Compound; Case; Method; Remark; Length of the hop over the barrier [Å]; Largest net move of an atom of the glass in the hop over the barrier [Å]; Barrier of that single hop from its shallower side (at coarser settings) [eV]; Barrier of that single hop from its deeper side (at coarser settings) [eV]
amorphous As2Se3; one NH3 molecule, at one cell's bottleneck, centred 2.03 Å from the nearest atom of the undisturbed glass, closest contact H to Se 2.57 Å; r2SCAN+rVV10; "a learned potential made the glass; a lower path may be missing"; 3.9; 0.9; 0.39; 0.80
borosilicate glass with four B to 15 Si (modelled as Si30B8O72); one NH3 molecule, at one cell's bottleneck, in a ring of 7 Si and 7 O atoms, centred 1.27 Å from the nearest atom of the undisturbed glass, closest contact H to O 1.86 Å; r2SCAN+rVV10; "the glass is a bond-switching model; a lower path may be missing"; 2.5; 1.3; 0.28; 0.30
a-Ga2O3; one Ar atom, at one cell's bottleneck, in a ring of 5 Ga and 5 O atoms, centred 1.69 Å from the nearest atom of the undisturbed glass, closest contact Ar to O 2.38 Å; r2SCAN+rVV10; "a learned potential made the glass; bonds of the glass change"; 3.5; 0.9; 0.52; 2.54
amorphous Al2SiO5; one Ne atom, at one cell's bottleneck, in a ring of 3 Al, 3 Si and 6 O atoms, centred 1.69 Å from the nearest atom of the undisturbed glass, closest contact Ne to O 2.36 Å; r2SCAN+rVV10; a learned potential made the glass; 5.1; 0.1; 0.89; 1.15